| Formula | Space group | Case | Method | Remark | E_f [eV] |
|---|---|---|---|---|---|
| CuBaB2O5 | C2 | neutral H at an interstitial site, 27-atom cell, from the pure elements | SevenNet-l3i5+D3(BJ) (machine-learned potential) | - | -0.64 |
| NaLiTaNbO6 | C2 | neutral O vacancy (site 3 of 3), 30-atom cell, from the pure elements | PBEsol | doubtful: it includes the strain energy of another functional's geometry | 5.85 |
| Al2PAs | R3m | neutral Al-on-P antisite (site 2 of 2), 32-atom cell, from the pure elements | PBE+D3(BJ) | doubtful: it includes the strain energy of another functional's geometry | 4.08 |
| TiSn2S3Se3 | P3m1 | neutral Se-on-S antisite (site 2 of 3), 36-atom cell, from the pure elements | PET-MAD-S 1.6+D3(BJ) (machine-learned potential) | - | 0.26 |
| SnSi5C6 | P3m1 | neutral C vacancy (site 3 of 6), 48-atom cell, from the pure elements | LDA | doubtful: it includes the strain energy of another functional's geometry | 3.92 |
| Al4TaTi | Amm2 | neutral H at an interstitial site, 36-atom cell, from the pure elements | optB88-vdW | doubtful: it includes the strain energy of another functional's geometry | 0.47 |
| LiCl | Immm | neutral missing Li atom, under -2% of biaxial strain in the (110) plane, 32-atom cell, Li-rich | PBEsol | - | 4.78 |
| Sb2Te3 | R-3m | neutral Sb vacancy, 35-atom cell, Sb-rich | PBE+D3(BJ) | doubtful | 1.31 |
| HfZrN2 | P-1 | neutral N vacancy (next to 4 Hf and 2 Zr), 32-atom cell, from the pure elements | SevenNet-l3i5 (machine-learned potential) | - | 3.22 |
| H2MnO2 | C2/m | neutral missing H atom, 30-atom cell, from the pure elements | LDA | doubtful: it includes the strain energy of another functional's geometry | 0.63 |
| MgZnF4 | Cmmm | neutral Mg-on-Zn antisite, 24-atom cell, from the pure elements | PET-OMat-S (machine-learned potential) | - | -3.69 |
| orthorhombic SiSe2 | - | neutral interstitial Se, under +1.5% of biaxial strain in the (100) plane, 36-atom cell, Se-rich | LDA | doubtful: it includes the strain energy of another functional's geometry | 0.53 |
| Pd3PtSiGe3 | Pm | neutral interstitial Ge, 32-atom cell, from the pure elements | PET-OMAD-S (machine-learned potential) | - | 2.71 |
| chalcopyrite LiInTe2 | I-42d | neutral Te-on-In antisite, 32-atom cell, from the pure elements | r²SCAN+D3(BJ)-ATM | doubtful: it includes the strain energy of another functional's geometry | 3.00 |
| Mo2SiGe3 | Pmc2_1 | neutral missing Si atom, 24-atom cell, from the pure elements | PET-MAD-S 1.6 (machine-learned potential) | - | 2.24 |
| Al2O3 | Pbcn | neutral Li at an interstitial site, 40-atom cell, O-rich | r²SCAN | doubtful: it includes the strain energy of another functional's geometry | 5.92 |
| GeSi5 | Cmc2_1 | neutral missing Si atom (site 2 of 5), 36-atom cell, Ge-rich | PBEsol | doubtful: it includes the strain energy of another functional's geometry | 3.58 |
| Sn3Pb3S3Te2Se | Cm | neutral missing S atom (site 2 of 2), 36-atom cell, from the pure elements | PET-OMAD-S (machine-learned potential) | - | 1.85 |
| HgCdSe2 | P3m1 | neutral missing Hg atom, 36-atom cell, from the pure elements | PET-OMat-S (machine-learned potential) | - | 1.93 |
| Mg3Sb2 | P-3m1 | neutral Cu at an interstitial site, 30-atom cell, Sb-rich | PBE | - | 0.77 |
| Sn2CdMgO6 | R3 | neutral interstitial O, 40-atom cell, from the pure elements | PBE+D3 | doubtful: it includes the strain energy of another functional's geometry | 1.76 |
| GaAl5P2Sb4 | Cm | neutral Ga interstitial, 36-atom cell, from the pure elements | PBEsol | - | 1.22 |
| Si-XII | - | neutral vacancy (site 1 of 2), 32-atom cell, from the pure elements | SevenNet-l3i5 (machine-learned potential) | - | 1.48 |
| alpha-GeSe | - | neutral Ge-on-Se antisite, 32-atom cell, Se-rich | rVV10 | - | 2.55 |
| GeSi2N4 | P2_1/m | neutral Si-on-Ge antisite, 28-atom cell, from the pure elements | PBEsol | - | -2.42 |
| Zr2S3Se | P3m1 | neutral missing S atom (site 2 of 3), 24-atom cell, from the pure elements | LDA | doubtful: it includes the strain energy of another functional's geometry | 2.59 |
| InAlPSb | Pmm2 | neutral In-on-Al antisite, 32-atom cell, from the pure elements | PBEsol | - | 0.36 |
| Ge | - | neutral interstitial Ge, 32-atom cell, from the pure elements | MACE-MPA-0 (machine-learned potential) | - | 2.74 |
| ZrNI | R-3m | neutral Zr vacancy, 24-atom cell, from the pure elements | PET-OMat-S+D3(BJ) (machine-learned potential) | - | 9.81 |
| Ga4PAsSb2 | P3m1 | neutral Ga-on-P antisite, 32-atom cell, from the pure elements | PBE | doubtful: it includes the strain energy of another functional's geometry | 1.55 |
| H4NF | P63mc | neutral H vacancy (site 1 of 2), 36-atom cell, from the pure elements | PBE+D3(BJ) | doubtful: it includes the strain energy of another functional's geometry | 3.09 |
| NaRbH2O2 | Pm | neutral F at an interstitial site, under +1% of biaxial strain in the (001) plane (on the ordered crystal's own axes), 36-atom cell, from the pure elements | LDA | doubtful: it includes the strain energy of another functional's geometry | -2.27 |